H$_{2}$O* + Br* -> HBr* + OH* on Mo (321) / harmonic transition-state theory on rev-vdW-DF2 (remark: this method missed its lab check on barriers) / log10 of the forward rate constant in s⁻¹ at 200 °C, per site at unit coverages: 1.1 / log10 of the forward rate constant in s⁻¹ at 300 °C, per site at unit coverages: 2.9 / log10 of the forward rate constant in s⁻¹ at 400 °C, per site at unit coverages: 4.3 / log10 of the reverse rate constant in s⁻¹ at 300 °C, per site at unit coverages: 11.0
the reaction CCHCH2CCCHCHC* → CCH2CHC* + CCHCHC* on Rh(211) / harmonic transition-state theory on RPBE//rev-vdW-DF2 / log10 of the rate constant of the forward reaction in s⁻¹ at 200 °C: -4.2 / log10 of the rate constant of the forward reaction in s⁻¹ at 300 °C: -1.1 / log10 of the rate constant of the forward reaction in s⁻¹ at 400 °C: 1.0 / log10 of the reverse rate constant in s⁻¹ at 300 °C, per site at unit coverages: -2.2
the reaction HCOOH* + F* → HCOO* + HF* on Ru(0001) / harmonic transition-state theory on optB88-vdW//rev-vdW-DF2 (remark: the same calculation in rev-vdW-DF2 missed its lab check on barriers; a lower minimum lies just before the saddle) / log10 of the forward rate constant in s⁻¹ at 200 °C, per site at unit coverages: 13.0 / log10 of the forward rate constant in s⁻¹ at 300 °C, per site at unit coverages: 13.1 / log10 of the forward rate constant in s⁻¹ at 400 °C, per site at unit coverages: 13.1
Sc(CH$_{3}$)Br$_{2}$* → ScBr$_{2}$* + CH$_{3}$* on Al/Sc-terminated Al$_{3}$Sc(111) / harmonic transition-state theory on r2SCAN+rVV10//rev-vdW-DF2 (remark: the same calculation in rev-vdW-DF2 missed its lab check on barriers) / log10 of the rate constant of the forward reaction in s⁻¹ at 200 °C: 6.4 / log10 of the rate constant of the forward reaction in s⁻¹ at 300 °C: 7.5 / log10 of the rate constant of the forward reaction in s⁻¹ at 400 °C: 8.3 / log10 of the reverse rate constant in s⁻¹ at 300 °C, per site at unit coverages: 8.8
CH$_{3}$CH(CH$_{3}$)CH$_{3}$* → CH$_{3}$CH(CH$_{2}$)CH$_{3}$* + H* step on the Al-terminated γ-TiAl(110) slab / harmonic transition-state theory on r2SCAN+rVV10//rev-vdW-DF2 (remark: the same calculation in rev-vdW-DF2 missed its lab check on barriers; the slab's lower magnetic state isn't used) / log10 of the rate constant of the forward reaction in s⁻¹ at 200 °C: -3.2 / log10 of the rate constant of the forward reaction in s⁻¹ at 300 °C: -0.6 / log10 of the rate constant of the forward reaction in s⁻¹ at 400 °C: 1.3 / log10 of the reaction probability per gas-surface collision at 300 °C: -13.1
reaction Nb(N(CH3)2)* → Nb(CH3NCH2)* + H* on Si-terminated NbSi2(10-12) / harmonic transition-state theory on rev-vdW-DF2 (remark: this method missed its lab check on barriers; the barrier may be too low, as DFT didn't follow the whole path) / log10 of the rate constant of the forward reaction in s⁻¹ at 200 °C: 3.6 / log10 of the rate constant of the forward reaction in s⁻¹ at 300 °C: 5.2 / log10 of the rate constant of the forward reaction in s⁻¹ at 400 °C: 6.3 / log10 of the reverse rate constant in s⁻¹ at 300 °C, per site at unit coverages: 6.5
the reaction CF2* → CF* + F* on Ir(111) / harmonic transition-state theory on optB88-vdW//rev-vdW-DF2 (remark: the same calculation in rev-vdW-DF2 missed its lab check on barriers) / log10 of the rate constant of the forward reaction in s⁻¹ at 200 °C: 9.4 / log10 of the rate constant of the forward reaction in s⁻¹ at 300 °C: 10.0 / log10 of the rate constant of the forward reaction in s⁻¹ at 400 °C: 10.4 / log10 of the reverse rate constant in s⁻¹ at 300 °C, per site at unit coverages: 4.7
dissociation of MoOBr$_{2}$* into MoOBr* and Br* on Si-terminated hexagonal MoSi$_{2}$(10$\bar{1}$1) / harmonic transition-state theory on RPBE//rev-vdW-DF2 / log10 of the rate constant of the forward reaction in s⁻¹ at 200 °C: 4.0 / log10 of the rate constant of the forward reaction in s⁻¹ at 300 °C: 5.5 / log10 of the rate constant of the forward reaction in s⁻¹ at 400 °C: 6.5
the reaction MoO2(NH2)Cl* → MoO2Cl* + NH2* on Mo/N-terminated β-Mo2N(001) / harmonic transition-state theory on r2SCAN+rVV10//rev-vdW-DF2 (remark: the same calculation in rev-vdW-DF2 missed its lab check on barriers) / log10 of the rate constant of the forward reaction in s⁻¹ at 200 °C: 3.4 / log10 of the rate constant of the forward reaction in s⁻¹ at 300 °C: 5.1 / log10 of the rate constant of the forward reaction in s⁻¹ at 400 °C: 6.3 / log10 of the reverse rate constant in s⁻¹ at 300 °C, per site at unit coverages: 12.3
the reaction Al(C2H5)(Cp)* → Al(Cp)* + C2H5* on Al-terminated θ-CuAl2(001) / harmonic transition-state theory on rev-vdW-DF2 (remark: this method missed its lab check on barriers; a bond is so stretched that an adsorbate may be little more than its pieces; the path may not begin at the reactant's pose) / log10 of the rate constant of the forward reaction in s⁻¹ at 200 °C: 8.1 / log10 of the rate constant of the forward reaction in s⁻¹ at 300 °C: 8.8 / log10 of the rate constant of the forward reaction in s⁻¹ at 400 °C: 9.3
the reaction Ti(CH3CH(CH3)O)4(NH)* → Ti(CH3CH(CH3)OH)(CH3CH(CH3)O)3N* on N/Ti-terminated TiN(100) / harmonic transition-state theory on RPBE//rev-vdW-DF2 / log10 of the rate constant of the forward reaction in s⁻¹ at 200 °C: -0.5 / log10 of the rate constant of the forward reaction in s⁻¹ at 300 °C: 1.8 / log10 of the rate constant of the forward reaction in s⁻¹ at 400 °C: 3.4 / log10(k_−1/s⁻¹), reverse step, T = 300 °C: 11.6
H$_{2}$O* → OH* + H* on the Si-terminated C54-TiSi$_{2}$(111) surface / harmonic transition-state theory on RPBE//rev-vdW-DF2 / log10 of the rate constant of the forward reaction in s⁻¹ at 200 °C: 8.0 / log10 of the rate constant of the forward reaction in s⁻¹ at 300 °C: 8.7 / log10 of the rate constant of the forward reaction in s⁻¹ at 400 °C: 9.2 / log10 of the reverse rate constant in s⁻¹ at 300 °C, per site at unit coverages: 3.5 / log10 of the reaction probability per gas-surface collision at 300 °C: -7.4
reaction Ni(iPr-amd)* + H* → Ni* + HiPr-amd* on Al/Ni-terminated NiAl(110), HiPr-amd: N,N'-diisopropylacetamidine, iPr-amd: N,N'-diisopropylacetamidinate / harmonic transition-state theory on optB88-vdW//rev-vdW-DF2 (remark: the same calculation in rev-vdW-DF2 missed its lab check on barriers; the saddle is only one stage's, and another may be higher; a much lower path may exist; DFT didn't follow the whole path) / log10 of the forward rate constant in s⁻¹ at 200 °C, per site at unit coverages: -1.7 / log10 of the forward rate constant in s⁻¹ at 300 °C, per site at unit coverages: 0.9 / log10 of the forward rate constant in s⁻¹ at 400 °C, per site at unit coverages: 2.8 / log10 of the reverse rate constant in s⁻¹ at 300 °C, per site at unit coverages: 5.4
dissociation of adsorbed SiHI into SiI* and H* on Si-terminated t-WSi$_{2}$(112) (tetragonal) / harmonic transition-state theory on RPBE//rev-vdW-DF2 (remark: the barrier may be too low, as DFT didn't follow the whole path) / log10 of the rate constant of the forward reaction in s⁻¹ at 200 °C: 7.1 / log10 of the rate constant of the forward reaction in s⁻¹ at 300 °C: 8.1 / log10 of the rate constant of the forward reaction in s⁻¹ at 400 °C: 8.8 / log10 of the reverse rate constant in s⁻¹ at 300 °C, per site at unit coverages: 5.8
the reaction SiH2* → SiH* + H* on Si-terminated ZrSi2(021) (axes c < a < b) / harmonic transition-state theory on rev-vdW-DF2 (remark: this method missed its lab check on barriers) / log10 of the rate constant of the forward reaction in s⁻¹ at 200 °C: 10.9 / log10 of the rate constant of the forward reaction in s⁻¹ at 300 °C: 11.3 / log10 of the rate constant of the forward reaction in s⁻¹ at 400 °C: 11.6 / log10 of the reverse rate constant in s⁻¹ at 300 °C, per site at unit coverages: 6.7
the reaction CH3N* → CH2N* + H* on Si-terminated TiSi(210) (axes b < c < a) / harmonic transition-state theory on optB88-vdW//rev-vdW-DF2 (remark: the same calculation in rev-vdW-DF2 missed its lab check on barriers) / log10 of the rate constant of the forward reaction in s⁻¹ at 200 °C: 5.0 / log10 of the rate constant of the forward reaction in s⁻¹ at 300 °C: 6.3 / log10 of the rate constant of the forward reaction in s⁻¹ at 400 °C: 7.2 / log10 of the reverse rate constant in s⁻¹ at 300 °C, per site at unit coverages: 10.7
reaction SiH4* → SiH3* + H* on Ni/Si-terminated NiSi(111) precovered with 1.9 (Cp) per nm², lateral cell area: 1.54 nm² / harmonic transition-state theory on RPBE//rev-vdW-DF2 (remark: the surface itself rearranges) / log10 of the rate constant of the forward reaction in s⁻¹ at 200 °C: 9.2 / log10 of the rate constant of the forward reaction in s⁻¹ at 300 °C: 9.4 / log10 of the rate constant of the forward reaction in s⁻¹ at 400 °C: 9.5 / log10 of the reverse rate constant in s⁻¹ at 300 °C, per site at unit coverages: 0.3 / log₁₀ of the reaction probability per gas-surface collision at 300 °C, without blocking by the layer: -4.9
I atom transfer from adsorbed SiIN(CH$_{3}$)$_{2}$ to the Si-terminated Mo$_{3}$Si(110) surface, leaving SiN(CH$_{3}$)$_{2}$* / harmonic transition-state theory on RPBE//rev-vdW-DF2 / log10 of the rate constant of the forward reaction in s⁻¹ at 200 °C: 12.9 / log10 of the rate constant of the forward reaction in s⁻¹ at 300 °C: 13.1 / log10 of the rate constant of the forward reaction in s⁻¹ at 400 °C: 13.1 / log10 of the reverse rate constant in s⁻¹ at 300 °C, per site at unit coverages: 13.0
CH$_{3}$CHOH* → CH$_{3}$CHO* + H* on Cu(111) / harmonic transition-state theory on optB88-vdW//rev-vdW-DF2 (remark: the same calculation in rev-vdW-DF2 missed its lab check on barriers) / log10 of the rate constant of the forward reaction in s⁻¹ at 200 °C: 9.1 / log10 of the rate constant of the forward reaction in s⁻¹ at 300 °C: 10.1 / log10 of the rate constant of the forward reaction in s⁻¹ at 400 °C: 10.8 / log10 of the reverse rate constant in s⁻¹ at 300 °C, per site at unit coverages: 4.9
the reaction Si2H6* → 2 SiH3* on Co/Si-terminated CoSi(100) / harmonic transition-state theory on rev-vdW-DF2 (remark: this method missed its lab check on barriers; it probably has a faster way to split) / log10 of the rate constant of the forward reaction in s⁻¹ at 200 °C: 6.7 / log10 of the rate constant of the forward reaction in s⁻¹ at 300 °C: 7.7 / log10 of the rate constant of the forward reaction in s⁻¹ at 400 °C: 8.4 / log10 of the reverse rate constant in s⁻¹ at 300 °C, per site at unit coverages: 6.0 / log10 of the reaction probability per gas-surface collision at 300 °C: 0.0
reaction SiF$_{3}$I(a) → SiF$_{3}$(a) + I(a) on δ-Ni$_{2}$Si(100), Ni termination, b < a < c axis convention / harmonic transition-state theory on rev-vdW-DF2 (remark: this method missed its lab check on barriers; DFT didn't follow the whole path) / log10 of the rate constant of the forward reaction in s⁻¹ at 200 °C: 9.1 / log10 of the rate constant of the forward reaction in s⁻¹ at 300 °C: 9.7 / log10 of the rate constant of the forward reaction in s⁻¹ at 400 °C: 10.0 / log10 of the reverse rate constant in s⁻¹ at 300 °C, per site at unit coverages: -3.6 / log10 of the reaction probability per gas-surface collision at 300 °C: -0.4
elementary step CH$_{3}$CHCH$_{2}$* → CH$_{2}$CHCH$_{2}$* + H* at the Al/Rh-terminated (110) surface of RhAl / harmonic transition-state theory on RPBE//rev-vdW-DF2 / log10 of the rate constant of the forward reaction in s⁻¹ at 200 °C: 5.2 / log10 of the rate constant of the forward reaction in s⁻¹ at 300 °C: 6.5 / log10 of the rate constant of the forward reaction in s⁻¹ at 400 °C: 7.4 / log10 of the reverse rate constant in s⁻¹ at 300 °C, per site at unit coverages: 6.3 / log10 of the reaction probability per gas-surface collision at 300 °C: -9.4
reaction SiF* → F* + Si* on Si-terminated TaSi$_{2}$(10$\bar{1}$2) / harmonic transition-state theory on r2SCAN+rVV10//rev-vdW-DF2 (remark: the same calculation in rev-vdW-DF2 missed its lab check on barriers; the surface itself rearranges; the barrier may be too low, as DFT didn't follow the whole path; a much lower path may exist) / log10 of the rate constant of the forward reaction in s⁻¹ at 200 °C: -2.4 / log10 of the rate constant of the forward reaction in s⁻¹ at 300 °C: 0.3 / log10 of the rate constant of the forward reaction in s⁻¹ at 400 °C: 2.2 / log10 of the reverse rate constant in s⁻¹ at 300 °C, per site at unit coverages: 3.0
reaction NH2* + NH* → NH3* + N* on Hf/N-terminated HfN(100) / harmonic transition-state theory on optB88-vdW//rev-vdW-DF2 (remark: the same calculation in rev-vdW-DF2 missed its lab check on barriers; the program warned about an electronic state) / log10 of the forward rate constant in s⁻¹ at 200 °C, per site at unit coverages: -2.3 / log10 of the forward rate constant in s⁻¹ at 300 °C, per site at unit coverages: 0.6 / log10 of the forward rate constant in s⁻¹ at 400 °C, per site at unit coverages: 2.6
the reaction SiHN(C(CH3)(NCH3))(CH3)* → Me-amd* + SiH* on Si-terminated MnP-type RhSi(011) (axes b < a < c), Me-amd: N,N'-dimethylacetamidinate / harmonic transition-state theory on RPBE//rev-vdW-DF2 (remark: the saddle has no imaginary mode on a rigid slab) / log10 of the rate constant of the forward reaction in s⁻¹ at 200 °C: 5.0 / log10 of the rate constant of the forward reaction in s⁻¹ at 300 °C: 6.3 / log10 of the rate constant of the forward reaction in s⁻¹ at 400 °C: 7.2 / log10 of the reverse rate constant in s⁻¹ at 300 °C, per site at unit coverages: 6.7
reaction Ru(Cp)* → Ru* + (Cp)* on Al-terminated RuAl(100) / harmonic transition-state theory on RPBE//rev-vdW-DF2 (remark: no saddle, and the path may rise further) / log10 of the rate constant of the forward reaction in s⁻¹ at 200 °C: -1.9 / log10 of the rate constant of the forward reaction in s⁻¹ at 300 °C: 0.7 / log10 of the rate constant of the forward reaction in s⁻¹ at 400 °C: 2.5 / log10 of the reverse rate constant in s⁻¹ at 300 °C, per site at unit coverages: 12.4
elementary step CH$_{2}$CH* → CH$_{2}$C* + H* at the Co/Si-terminated (110) surface of CoSi$_{2}$ / harmonic transition-state theory on optB88-vdW//rev-vdW-DF2 (remark: the same calculation in rev-vdW-DF2 missed its lab check on barriers) / log10 of the rate constant of the forward reaction in s⁻¹ at 200 °C: 1.4 / log10 of the rate constant of the forward reaction in s⁻¹ at 300 °C: 3.6 / log10 of the rate constant of the forward reaction in s⁻¹ at 400 °C: 5.2 / log10 of the reverse rate constant in s⁻¹ at 300 °C, per site at unit coverages: 8.3
dissociation of adsorbed CH$_{2}$NH$_{2}$ into adsorbed CH$_{2}$ and NH$_{2}$ on the Al-terminated Al$_{3}$Ta(110) surface / harmonic transition-state theory on rev-vdW-DF2 (remark: this method missed its lab check on barriers) / log10 of the rate constant of the forward reaction in s⁻¹ at 200 °C: -1.3 / log10 of the rate constant of the forward reaction in s⁻¹ at 300 °C: 1.4 / log10 of the rate constant of the forward reaction in s⁻¹ at 400 °C: 3.3 / log10 of the reverse rate constant in s⁻¹ at 300 °C, per site at unit coverages: -5.4